{"formula": "elementary step *SiCl3OC(CH3)(CHC(CH3)(O)) → *acac + *SiCl3 over Si-terminated RhSi(011) (MnP-type cell with b < a < c)", "case": "acac: acetylacetonate", "xc": "harmonic transition-state theory on RPBE//rev-vdW-DF2", "remark": "a lower, chelated state may have been missed", "log10 of the forward rate constant in s⁻¹ (200 °C)": -5.5, "log10 of the forward rate constant in s⁻¹ (300 °C)": -2.2, "log10 of the forward rate constant in s⁻¹ (400 °C)": 0.2}